Computed values

## HI on F-precovered Ru(0001) (11.8 F/nm²), surface cell area 1.02 nm²
rev-vdW-DF2 results
q_ads (Bader): 0.40 e
adsorption-induced work function change: -0.87 eV
maximum harmonic vibrational wavenumber of the adsorbate: 2099 cm⁻¹

## hexagonal VSi2 in P6222, interstitial fluorine, most stable position, F coordination: 1 Si + 2 V, F source: F2(g)
RPBE on rescaled r²SCAN geometries results
remark: not checked against measurements
energy of solution ΔE_sol (ZPE not included): 1.75 eV
dissolution energy with r2SCAN zero-point correction: 1.80 eV